At the r²SCAN level, Ga2CS (space group I-42d, no. 122) shows a lattice thermal conductivity along a at 300 K by the Boltzmann equation in r2SCAN of 21.11 W/(m K), a lattice thermal conductivity along b at 300 K by the Boltzmann equation in r2SCAN of 21.11 W/(m K), a lattice thermal conductivity along c at 300 K by the Boltzmann equation in r2SCAN of 29.24 W/(m K), a free path beyond which half of the heat is carried at 300 K by the Boltzmann equation in r2SCAN of 201.0 nm, a mean lattice thermal conductivity with one isotope of each element at 300 K by the Boltzmann equation in r2SCAN of 24.49 W/(m K) and a share of the heat-carrying phonons' scattering that is by four-phonon collisions at 300 K by the Boltzmann equation in r2SCAN of 4.3 %.
At the r²SCAN level, indium monoxide (InO) (space group I4/mmm, no. 139) shows a lattice thermal conductivity along a at 300 K by the Boltzmann equation in r2SCAN of 25.13 W/(m K), a lattice thermal conductivity along b at 300 K by the Boltzmann equation in r2SCAN of 25.13 W/(m K), a lattice thermal conductivity along c at 300 K by the Boltzmann equation in r2SCAN of 20.35 W/(m K), a free path beyond which half of the heat is carried at 300 K by the Boltzmann equation in r2SCAN of 120.0 nm, a mean lattice thermal conductivity with one isotope of each element at 300 K by the Boltzmann equation in r2SCAN of 23.56 W/(m K) and a share of the heat-carrying phonons' scattering that is by four-phonon collisions at 300 K by the Boltzmann equation in r2SCAN of 6.2 %.
According to r2SCAN+rVV10, stannite-type CdCu2SiTe4 has a lattice thermal conductivity along a at 300 K by the Boltzmann equation in r2SCAN of 5.43 W/(m K), a lattice thermal conductivity along b at 300 K by the Boltzmann equation in r2SCAN of 5.43 W/(m K), a lattice thermal conductivity along c at 300 K by the Boltzmann equation in r2SCAN of 4.28 W/(m K), a free path beyond which half of the heat is carried at 300 K by the Boltzmann equation in r2SCAN of 121.6 nm, a mean lattice thermal conductivity with one isotope of each element at 300 K by the Boltzmann equation in r2SCAN of 5.12 W/(m K) and a share of the heat-carrying phonons' scattering that is by four-phonon collisions in r2SCAN with dispersion forces at 300 K of 17.3 %.
At the r2SCAN+rVV10 level, In2CuLiSe4 (space group I-4, no. 82) shows a lattice thermal conductivity along a at 300 K by the Boltzmann equation in r2SCAN of 5.56 W/(m K), a lattice thermal conductivity along b at 300 K by the Boltzmann equation in r2SCAN of 5.56 W/(m K), a lattice thermal conductivity along c at 300 K by the Boltzmann equation in r2SCAN of 5.96 W/(m K), a free path beyond which half of the heat is carried at 300 K by the Boltzmann equation in r2SCAN of 116.6 nm, a mean lattice thermal conductivity with one isotope of each element at 300 K by the Boltzmann equation in r2SCAN of 5.76 W/(m K) and a share of the heat-carrying phonons' scattering that is by four-phonon collisions in r2SCAN with dispersion forces at 300 K of 20.3 %.